Computed values

Task: estimate the PBE+D3(BJ) result for orthorhombic Mo₃ReS₈ (molybdenum rhenium sulfide) (Imm2).
Answer: formation energy from the elements -0.85 eV atom⁻¹